DFT results

DFT-HSE06 predicts that the point defect Zn_i in YAG (yttrium aluminium garnet) [Ia-3d] has a Zn–O nearest-neighbour bond length for charge +2 of 1.81 angstrom and a Zn–O nearest-neighbour bond length for charge 0 of 1.95 angstrom.

DD-RSH-CAM predicts that Zn on Hf's site in HfSiO4 [I41/amd] (remark: this charge state isn't settled) has a Zn–O nearest-neighbour bond length for charge -2 of 2.14 angstrom and a zinc displacement from the lattice site in the -2 charge state of 0.00 angstrom.